BaTh2S5 (P2_1/c) was studied in r²SCAN+rVV10, where its shear modulus μ equals 37 GPa and its E-modulus equals 95 GPa.